Simulation summary

rev-vdW-DF2 run on bare (111)-oriented copper surface, ordered monolayer of the alkyne C6H10 (R-C≡CH → RCC* + ½ H2, R = butyl), Γ = 5.21 molecules nm⁻², 2/cell (remark: not checked against measurements) finished: per-molecule reaction energy ΔEr (from the uncoated surface and gaseous reactant, ΔEr < 0 favorable) = -0.92 eV, ΔE_rxn per unit area (vs uncoated surface + gas, negative if exothermic) = -4.8 eV/nm², substrate work function before coating = 5.07 eV
r²SCAN+rVV10 on rev-vdW-DF2 geometries run on bare (110)-oriented molybdenum surface, ordered monolayer of the phosphonic acid C11H25O4P (R-PO(OH)2 → RPO3H* + ½ H2, R = 11-hydroxyundecyl), Γ = 3.58 molecules nm⁻², 1/cell (remark: not checked against measurements) finished: per-molecule reaction energy ΔEr (from the uncoated surface and gaseous reactant, ΔEr < 0 favorable) = -3.73 eV, substrate work function before coating = 4.76 eV
r²SCAN+rVV10 on rev-vdW-DF2 geometries run on uncoated TiN(100) substrate, ordered monolayer of the thiol C12H10S (R-SH → RS* + ½ H2, R = biphenyl-4-yl), Γ = 4.48 molecules nm⁻², 2/cell (remark: not checked against measurements) finished: per-molecule reaction energy ΔEr (from the uncoated surface and gaseous reactant, ΔEr < 0 favorable) = -1.88 eV, substrate work function before coating = 2.78 eV
BEEF-vdW on rev-vdW-DF2 geometries run on pristine (001) facet of monoclinic-phase HfO2, ordered monolayer of the thiol C10H5F17S (R-SH → RS* + H*, R = 1H,1H,2H,2H-perfluorodecyl, H* on a surface anion), Γ = 3.79 molecules nm⁻², 1/cell (remark: not checked against measurements) finished: per-molecule reaction energy ΔEr (from the uncoated surface and gaseous reactant, ΔEr < 0 favorable) = -1.81 eV
BEEF-vdW on rev-vdW-DF2 geometries run on bare (110)-oriented tungsten surface, ordered monolayer of the carboxylic acid C12H24O2 (R-COOH → RCOO* + ½ H2, R = undecyl), Γ = 4.04 molecules nm⁻², 2/cell (remark: not checked against measurements) finished: per-molecule reaction energy ΔEr (from the uncoated surface and gaseous reactant, ΔEr < 0 favorable) = -2.55 eV, substrate work function before coating = 5.07 eV
BEEF-vdW on rev-vdW-DF2 geometries run on α-Al2O3(0001) hydroxylated to 15.3 bridge-bonded OH per nm², ordered monolayer of the silanetriol C8H20O3Si (O-H* + R-Si(OH)3 → O-Si(OH)2R* + H2O, R = octyl), Γ = 5.11 molecules nm⁻², 1/cell (remark: not checked against measurements; the silanes aren't cross-linked) finished: per-molecule reaction energy ΔEr (from the uncoated surface and gaseous reactant, ΔEr < 0 favorable) = 0.02 eV
BEEF-vdW on rev-vdW-DF2 geometries run on α-cristobalite SiO2(101) with 4.9 Q³ silanols per nm², ordered monolayer of the silanetriol C11H24O3Si (O-H* + R-Si(OH)3 → O-Si(OH)2R* + H2O, R = undec-10-enyl), Γ = 2.45 molecules nm⁻², 1/cell (remark: not checked against measurements; the silanes aren't cross-linked) finished: per-molecule reaction energy ΔEr (from the uncoated surface and gaseous reactant, ΔEr < 0 favorable) = -1.42 eV
r²SCAN+rVV10 on rev-vdW-DF2 geometries run on clean anatase TiO2(101) surface, ordered monolayer of the alcohol C8H18O (R-OH → RO* + H*, R = octyl, H* on a surface anion), Γ = 2.58 molecules nm⁻², 1/cell (remark: not checked against measurements; protons moved, so the layer isn't quite the equation's product) finished: per-molecule reaction energy ΔEr (from the uncoated surface and gaseous reactant, ΔEr < 0 favorable) = -1.65 eV
r²SCAN+rVV10 on rev-vdW-DF2 geometries run on bare Co(0001), ordered monolayer of the carboxylic acid C7H6O2 (R-COOH → RCOO* + ½ H2, R = phenyl), 4.76 molecules per nm², 2 per cell (remark: not checked against measurements) finished: per-molecule reaction energy ΔEr (from the uncoated surface and gaseous reactant, ΔEr < 0 favorable) = -1.56 eV, substrate work function before coating = 5.12 eV
r²SCAN+rVV10 on rev-vdW-DF2 geometries run on bare (0001)-oriented ruthenium surface, ordered monolayer of the thiol C8H18S (R-SH → RS* + ½ H2, R = octyl), Γ = 3.97 molecules nm⁻², 1/cell (remark: not checked against measurements) finished: per-molecule reaction energy ΔEr (from the uncoated surface and gaseous reactant, ΔEr < 0 favorable) = -2.93 eV, substrate work function before coating = 5.17 eV
rev-vdW-DF2 run on β-Si3N4(0001) with surface densities of 6.0 nm⁻² for OH and 6.0 nm⁻² for NH, ordered monolayer of the silanetriol C12H28O3Si (O-H* + R-Si(OH)3 → O-Si(OH)2R* + H2O, R = dodecyl), Γ = 4 molecules nm⁻², 2/cell (remark: not checked against measurements; the silanes aren't cross-linked) finished: per-molecule reaction energy ΔEr (from the uncoated surface and gaseous reactant, ΔEr < 0 favorable) = -1.17 eV, ΔE_rxn per unit area (vs uncoated surface + gas, negative if exothermic) = -4.7 eV/nm²
r²SCAN+rVV10 on rev-vdW-DF2 geometries run on pristine (001) facet of monoclinic-phase WO3, ordered monolayer of the carboxylic acid C13H26O2 (R-COOH → RCOO* + H*, R = dodecyl, H* on a surface anion), Γ = 3.69 molecules nm⁻², 2/cell (remark: not checked against measurements; protons moved, so the layer isn't quite the equation's product) finished: per-molecule reaction energy ΔEr (from the uncoated surface and gaseous reactant, ΔEr < 0 favorable) = -2.32 eV